1. Be-substituted wurtzite Zn<sub>0.67</sub>Mg<sub>0.33</sub>O (8.33% cation-site substitution), zero stress, one Zn<sub>28</sub>Mg<sub>16</sub>Be<sub>4</sub>O<sub>48</sub> special quasirandom structure (SQS): LDA (remark: not checked against measurements) electromechanical coupling kt² 12.0 %
2. Langmuir–Hinshelwood step H* + TiBr<sub>4</sub>* → TiBr<sub>3</sub>* + HBr* over silicon-terminated C49-TiSi<sub>2</sub>(021) (a < c < b cell): harmonic transition-state theory on rev-vdW-DF2 (remark: this method missed its lab check on barriers; the surface itself rearranges; probably too high; only an estimate, as no saddle converged) log10 of the backward rate constant in s⁻¹ (300 °C, per site at unit coverages) 10.1
3. gaseous Al(NCO)3, name: tris(isocyanato)aluminium: r2SCAN-D4//ωB97X-D3(BJ) (remark: not checked against measurements) vertical ionization energy 10.11 eV, adiabatic ionization energy 10.30 eV, vertical electron affinity 0.32 eV, adiabatic electron affinity 1.59 eV, anion vertical detachment energy 2.89 eV
4. Co_4 on monolayer h-BN, non-reacted adsorption configuration: r2SCAN+rVV10 (remark: this method missed its lab check) energy of the heaped or upright form less the flat-lying form -0.61 eV
5. antipolar orthorhombic (Pbca) HfO2 with La on 12.5% of the cation sites, Ce on 6.25% of the cation sites and compensating vacancies on 3.12% of the O sites, stress-free, one quasi-random Hf26La4Ce2O62 cell: r2SCAN+rVV10 (remark: not checked against measurements; the polar phase is strongly distorted) energy relative to the polar Pca21 phase 5.7 meV per formula unit
6. FeB-type HfSi, (001)-oriented single crystal, current direction [010], completely diffuse boundary scattering at the surfaces: r2SCAN + a Boltzmann size-effect model (remark: not checked against measurements; its bulk resistivity comes from a calculation that missed its lab check) square-wire resistivity at 295 K (5 nm wide) 70.4 μΩ cm, square-wire resistivity at 295 K (10 nm wide) 44.1 μΩ cm, square-wire resistivity at 295 K (20 nm wide) 30.4 μΩ cm
7. gas-phase reaction HfCl4 + Si(CH3)(OSiH3)3 → Hf(CH3)Cl3 + SiCl(OSiH3)3, second reactant: a molecular model of a methyl; surface modeled: a low-k organosilicate: ωB97M-V//ωB97X-D3(BJ) (remark: not checked against measurements) reaction enthalpy at 298 K 93.1 kJ/mol, Gibbs energy of reaction at 100 °C and 1 bar 77.5 kJ/mol, Gibbs energy of reaction at 200 °C and 1 bar 74.0 kJ/mol, Gibbs energy of reaction at 300 °C and 1 bar 70.6 kJ/mol, Gibbs energy of reaction at 400 °C and 1 bar 67.1 kJ/mol
8. phosphorus-doped oxide (PSG) with 1 P per 8 Si (Si<sub>32</sub>P<sub>4</sub>O<sub>74</sub> cell), reaction Si-O + H2 → Si-H + H-O of one molecule with one Si-O bond, single 1.63 Å bond picked for low TS energy, attacked Si 4-fold coordinated by O, leaving O 2-fold coordinated by Si, bond angle at that O 132°: transition-state theory on r2SCAN+rVV10 (remark: not checked against measurements; the glass is a bond-switching model; no tunnelling or back reaction) log10 of the prefactor in s⁻¹ (including the zero-point term, 25 °C) 10.7, log10 of the rate constant in s⁻¹ (once the molecule is beside the bond, 400 °C) -6.0, log10 of the rate per bond in s⁻¹ (in equilibrium with the gas at 1 bar, 400 °C) -9.5, log10 of the prefactor in s⁻¹ (including the zero-point term, 400 °C) 10.7, log10 of the rate constant in s⁻¹ (once the molecule is beside the bond, 900 °C) 1.0, log10 of the rate per bond in s⁻¹ (in equilibrium with the gas at 1 bar, 900 °C) -2.6
9. N2 O1 Si2 (No. 36), Zn replacing Si (ZnSi), charge -1, spin 1/2, about C1 symmetry, nucleus: O with 2 Si at 1.62 to 1.63 Å, 2.71 Å from the atom with the most spin: HSE06 net p spin on the atom (in its PAW sphere) 0.020 electrons
10. sapphire (Al<sub>2</sub>O<sub>3</sub>), Ca replacing Al (CaAl), total magnetic moment 3 μB for q = +2 and 2 μB for q = +1: DD-r2SCAN (remark: the spin is unsure; the carrier changes its orbital on the way; such barriers missed their lab check, and real ones can be far lower) Marcus capture barrier (hole capture at charge +1) 0.02 eV
11. one Ta atom on free-standing pristine monolayer 1H-WSe2, where it lands, in a periodic sheet of 81 atoms: r2SCAN+rVV10 highest filled level relative to the vacuum (on the atom's side) -4.31 eV, lowest empty level relative to the vacuum (on the atom's side) -3.72 eV
12. isolated Ru atom on suspended graphene with a 555-777 reconstructed double vacancy: r2SCAN+rVV10 (remark: not checked against measurements) barrier to pass through the sheet from where it lands 3.05 eV
13. amorphous SiO<sub>2</sub> bearing 4.1 silicon-bound CH<sub>3</sub> groups per square nanometer, surface Si atom (bonded to 2 O and C, and to O of the adsorbate; 1.8 Å below the adsorbate-free surface's top heavy atom) beside reacted MeCHO (turned into C3H7O (with CH3 from the slab, on Si)), adsorption density 0.69 nm⁻²: PBEsol ΔSCF on r2SCAN+rVV10 geometries (remark: its lab check passed, but had no case like this; one small patch, and a learned potential made the glass; other products may be lower) core-level Si 2p3/2 binding energy (from the vacuum level of the adsorbate-free surface, calibrated to one measured line) 106.84 eV, core-level Si 2p3/2 binding-energy shift (relative to the substrate's own line) -1.00 eV
14. amorphous In-Ga-Zn oxide (In:Ga:Zn = 1:1:4), O atom (bonded to 1 In, 1 Ga and 2 Zn; 2.93 Å from the defect) at an O vacancy holding one H (charge +1; as H on metal; the missing O was bonded to 1 In and 2 Zn; nearest metals Zn at 1.8 Å, In at 2.0 Å, Zn at 3.0 Å, Zn at 3.1 Å and Ga at 3.1 Å): r2SCAN (remark: not checked against measurements; a learned potential made the glass; without the cell's charged background, about 0.2 eV higher per unit of positive charge; with the core hole its sign may differ) initial-state O 1s binding-energy shift (relative to its element's mean in the defect-free film) 0.30 eV, initial-state O 1s binding-energy shift (relative to the same atom without the defect) 0.14 eV
15. bare Mo(110) versus hydroxylated monoclinic ZrO2(-111), with 4.5 bridging OH per nm², initial uptake of MoO2Cl2 after the inhibitor bis(dimethylamino)dimethylsilane (100 Pa; a full layer wherever it stays), precursor at 10 Pa: transition-state theory on r2SCAN+rVV10 (no better than guessing on published processes) (remark: this method missed its lab check on sticking probabilities; first steps on ideal surfaces, not a film's selectivity; the limits are for a further step that takes 1 s or no time; this approach missed its lab check on selectivity; uptake on Mo(110) is rough) lower limit of log10 of the uptake rate on Mo(110) over that on ZrO2 (250 °C) 19.0, upper limit of log10 of the uptake rate on Mo(110) over that on ZrO2 (250 °C) 20.2
16. NH3 adsorbed on AlN(10-10), with one F on each top Al and one H on each top N, coverage 1.08 per nm², intact: ωB97M-V//r2SCAN+rVV10 (remark: not checked against measurements) adsorption energy (negative if bound) -0.65 eV
17. single gas-phase pair of neutral Li and Rh atoms, lowest state found, head-on (180° c.m. scattering), c.m. energies: scalar-relativistic LDA (remark: not checked against measurements) distance of closest approach (at 1 eV) 1.389 Å, distance of closest approach (at 3 eV) 1.279 Å, distance of closest approach (at 10 eV) 1.106 Å, distance of closest approach (at 30 eV) 0.918 Å, distance of closest approach (at 100 eV) 0.692 Å, distance of closest approach (at 300 eV) 0.496 Å
18. reaction Ru(C6H6)(chd)(g) + 31/2 O2(g) → Ru(s) + 12 CO2(g) + 7 H2O(g), chd: 1,3-cyclohexadiene: RPBE//rev-vdW-DF2 (remark: this method missed its lab check, putting depositions too far uphill) electronic reaction energy -64.29 eV, reaction free energy with each gas at 1 bar (200 °C) -65.37 eV, reaction free energy with each gas at 1 bar (300 °C) -65.68 eV, reaction free energy with each gas at 1 bar (400 °C) -66.00 eV
19. the first transition state in the aqueous cleavage of the Y-O bond of Y(OH)2(H2O)-OY(OH)2(H2O) (a cluster model of Y2O3) by HCl, 3 further explicit waters, etchant at 1 mol/L, its parts already together, a path on which the metal first binds the new group; at this point: Y-Cl forms: B3LYP-D4/C-PCM Y-O distance (bond to the leaving group) 2.287 Å, magnitude of the imaginary frequency 57 cm-1, Y-Cl distance (forming bond) 3.339 Å, angle between the forming bond and the bond to the leaving group 76 degrees
20. Hf<sub>0.5</sub>Zr<sub>0.5</sub>O<sub>2</sub>:(Ta,N) in the polar Pca2₁ phase, 6.25% cation-site Ta and 3.12% anion-site N, zero stress, one Hf<sub>15</sub>Zr<sub>15</sub>Ta<sub>2</sub>O<sub>62</sub>N<sub>2</sub> special quasirandom structure (SQS): r2SCAN (remark: not checked against measurements) lattice constant a 5.263 Å, lattice constant b 5.041 Å, lattice constant c 5.075 Å
21. 2H-WSe2 (P63/mmc), Ga on W's site: r2SCAN+rVV10 Bader charge of the Ga atom (defect charge 0) 1.07 e, Bader charge of the Ga atom (defect charge -2) 1.10 e, Bader charge of the Ga atom (defect charge -3) 1.10 e
22. the aqueous oxidation of the Si-Si bond of Si(OH)3-SiH3 (a cluster model of silicon) by HO2⁻, no further explicit waters, etchant at 1 mol/L, multistep oxidation: ωB97M-V/SMD//B3LYP-D4 (remark: this method missed its lab check; with so few waters the separated reactants lie too high, so the etchant seems too reactive) Gibbs energy of the reactant complex relative to the separated reactants (25 °C) -30.1 kJ/mol, Gibbs energy of the first transition state relative to the separated reactants (Si-O forms and H transfer, 25 °C) 0.7 kJ/mol, Gibbs energy of the intermediate relative to the separated reactants (adduct, 25 °C) -32.7 kJ/mol, Gibbs energy of the second transition state relative to the separated reactants (Si-O forms, Si-Si breaks, O-O breaks and H transfer, 25 °C) -7.1 kJ/mol, Gibbs energy of the product complex relative to the separated reactants (25 °C) -573.8 kJ/mol
23. reaction SnF<sub>2</sub>Cl⁺(g) → SnFCl⁺(g) + F(g): ωB97M-V//ωB97X-D3(BJ) (remark: not checked against measurements) dissociation energy at 0 K 3.64 eV
24. W (No. 229), substitutional Re solute on the W site at a coherent (112) twin boundary: r2SCAN Bader charge of Re (on the site nearest the fault plane) -0.67 e, distance from Re to its nearest atom (on the site nearest the fault plane) 2.733 Å, Bader charge of Re (far from the fault) -0.71 e, distance from Re to its nearest atom (far from the fault) 2.74 Å, relaxation volume (far from the fault) -1.1 Å³
25. B-substituted wurtzite GaN (4.17% cation-site substitution), zero stress, one Ga<sub>46</sub>B<sub>2</sub>N<sub>48</sub> special quasirandom structure (SQS): HSE06 (remark: this method missed its lab check) computed band gap (counting any defect levels) 3.34 eV
26. In-Ga-Zn oxide (amorphous, 1:3:6 metal atomic ratio), Zn atom (neighbours O at 1.92, 1.93 and 1.99 Å; H at 1.73 Å; nearest metal Zn at 2.88 Å; 1.73 Å from the defect) at interstitial H (charge 0; as H on metal; nearest metals Zn at 1.7 Å, Zn at 1.7 Å, Zn at 2.8 Å, Zn at 3.0 Å and Zn at 3.1 Å): LAK on r2SCAN geometries (remark: a learned potential made the glass; the structure isn't a minimum in HSE06; this form is never the stable one in HSE06) net s spin on the atom (in its PAW sphere) -0.005 electrons, net p spin on the atom (in its PAW sphere) 0.009 electrons, net d spin on the atom (in its PAW sphere) 0.032 electrons
27. N1 W1 (No. 221), interstitial Mn atom (Mn<sub>i</sub>): RPBE on r2SCAN geometries (remark: not checked against measurements) solution energy (against bulk Mn) 0.22 eV
28. CH3CH2CH2C adsorbed on Ir(111): rev-vdW-DF2 net Bader charge on the adsorbate -0.21 e, work function change on adsorption (one adsorbate per 1.03 nm²) -0.57 eV, highest harmonic wavenumber of the adsorbate 3014 cm-1
29. gaseous HfCp(NMe2)2, name: (cyclopentadienyl)bis(dimethylamido)hafnium: B2GP-PLYP-D3(BJ)//ωB97X-D3(BJ) (remark: not checked against measurements; more diffuse functions might bind the anion more; the ion is at best metastable) adiabatic electron affinity 0.12 eV, anion vertical detachment energy 0.17 eV
30. gallium zinc oxide (amorphous, 1 Ga per 2 Zn), Ga atom (bonded to 4 O; 3.96 Å from the defect) at an O vacancy holding one H (charge +1; as H on metal; the missing O was bonded to 4 Zn; nearest metals Zn at 1.8 Å, Zn at 2.0 Å, Zn at 2.5 Å, Zn at 3.0 Å and Ga at 3.0 Å): HSE06 on r2SCAN geometries (remark: such values missed their lab check; a learned potential made the glass) quadrupole coupling C_Q of ⁷¹Ga 26.5 MHz
31. (Mg, Si)-codoped w-AlN with Mg on 8.33% and Si on 8.33% of cation sites, (0001)-oriented film at -1% biaxial strain, single Al<sub>40</sub>Mg<sub>4</sub>Si<sub>4</sub>N<sub>48</sub> special quasirandom structure: r2SCAN+rVV10 mean Bader charge of Al 2.50 e, mean Bader charge of Mg 1.69 e, mean Bader charge of Si 3.15 e, mean Bader charge of N -2.49 e
32. N_O defect in amorphous InGaZnO<sub>4</sub> with a low mass density of 4.75 g cm⁻³, O site originally coordinated by Ga (1.86 Å) and three Zn (1.96, 2.00, 2.07 Å), E<sub>F</sub> at the CBM, referenced to ½N<sub>2</sub> and ½O<sub>2</sub>: r2SCAN (remark: a learned potential made the glass; not checked against measurements, and a related check on crystals missed; a single hole may be bound too weakly; one site in one model) formation energy (charge 0) 4.74 eV